First-principles data

HfZrSi [Fmmm] by r2SCAN => D(EF) with spin-orbit interaction 0.43 per eV per atom, cohesive energy with SOC 6.22 eV atom⁻¹